First-principles data

r2SCAN+rVV10 predicts that silver at the platinum position (site 3 of 3) in trigonal TiVPt$_{3}$Si$_{5}$ (#156) (1 in 9) has a DOS near E$_{F}$ (about ±0.4 eV) of 0.536 states/eV per atom, a spin polarization P close to the Fermi level of 16.63 %, a net spin magnetic moment per cell of 5.598 Bohr magnetons and a maximum local spin moment of 1.684 Bohr magnetons. r2SCAN+SOC gives tetragonal SrIr$_{2}$Ge$_{2}$ (#139) a formation energy of -0.70 eV atom⁻¹. HSE predicts that selenium at the arsenic position (4-fold site) in rhombohedral KCd$_{2}$Zn$_{2}$As$_{3}$ (#166) (1 in 12) (remark: doubtful) has an energy of substitution of 0.08 eV. r²SCAN gives chromium at the silicon position in MgSiO$_{3}$ post-perovskite (25% Cr) a net spin magnetic moment per cell of 2 Bohr magnetons and a maximum local spin moment of 1.826 Bohr magnetons. SCAN+rVV10 predicts that a neutral rhodium-site vacancy in orthorhombic CaMg$_{2}$Rh (#62) (32-atom cell, from the pure elements) (remark: doubtful: it includes the strain energy of another functional's geometry) has a defect formation enthalpy ΔH$_{f}$ of 1.92 eV. GGA-PBEsol predicts that Gadox (Gd$_{2}$O$_{2}$S) has an a-axis length of 3.820 Å and a c-axis lattice parameter of 6.596 Å. As measured, it has a = 3.848, c = 6.641 Å (powder, XRD pattern fitting). HSE gives rhombohedral Sc$_{4}$RhNi$_{2}$ (0001) (#166) (14.4 Å film) a calculated E$_{g}$ of 0.00 eV. GGA-PBEsol gives InVO$_{4}$-V (001) (7.4 Å film) an electron affinity (EA) of 4.89 eV.